Computed values

Calculations on (0001)-oriented wurtzite Al0.67Sc0.33N between shorted (111)-oriented aluminum electrodes (8 cation planes thick, ordered alloy with zigzag chains of the rarer cation, fcc Al strained to fit the film, abrupt single-domain model, polarized from bottom to top, with one N vacancy in the layer of cation plane 3 from the bottom, one per 55 Å², neutral cell, planes counted from the interface that the polarization points away from) with r2SCAN+rVV10 (remark: not checked against measurements; an electrode reconstructed) yield an out-of-plane polar cation-anion offset in cation plane 7 of 0.52 Å and an out-of-plane polar cation-anion offset in cation plane 8 of 0.57 Å.